Calculated properties

YTi2InC in P4/mmm, on the lattice of ScTi2InC by DFT (r2SCAN) -> mean NN distance 2.329 Å, average distance from the Y site to its 2 nearest neighbors 2.235 Å
Al₂NP in R3m by DFT-PBEsol -> volume per atom 14.9 Å³/atom
VFe₂Cu in I-4m2 by DFT (r2SCAN) (remark: doubtful) -> formation energy from the elements 0.05 eV atom⁻¹
Cu₂GeS₃ in P31m by HSE12s -> density of electronic states g(E) within roughly 0.4 eV on either side of the Fermi level 0.130 states/eV per atom
V₂BC in Amm2 by hybrid DFT (HSE06) -> formation energy from the elements -0.67 eV atom⁻¹
Bi₂WO₆ in Aea2, uniaxial strain ∥ [010]: -0.75% by DFT (r2SCAN) (remark: doubtful: two programs disagree under PBEsol) -> minimum first-shell distance around O 1.793 Å
CoPtSi₂ in Pmc2₁ by PET-OMat-S (machine-learned potential) -> formation energy from the elements -0.62 eV atom⁻¹
LiAlS₂ in I-42d by DFT (r2SCAN) -> unit-cell parameter a 5.569 Å, unit cell dimension c 10.21 Å, mass per unit volume 2.056 g/cm^3, mean NN distance 2.305 Å, mean nearest-neighbour (NN) distance of aluminum for a coordination number of 4 2.260 Å